First-principles data

formula & space group & case & functional & result \\
\hline
OsBeSi (110) & I4mm & 10.5 Å thick layer & r2SCAN & mean distance to the nearest neighbour 2.416 Å; distance between the film's outermost nuclei 8.475 Å; shortest distance between two atoms 2.353 Å \\
Cu2TiGe & P4/mmm & - & HISS & elastic constant C33 166.4 GPa; elastic constant C44 68.34 GPa; Poisson's ratio (Hill average) 0.302 \\
Ag3KRb2Sb2 & R-3m & Na(K), 1 of 4 replaced & HSE06 & calculated widest gap near the Fermi level 1.558 eV; calculated gap between filled and empty levels 1.558 eV \\
Zn4HgMgS6 & P3m1 & Mg(Zn) (q = 0) (site 4 of 4), 36-atom cell, μi = μi(pure element) & HSE06 & formation energy -1.23 eV \\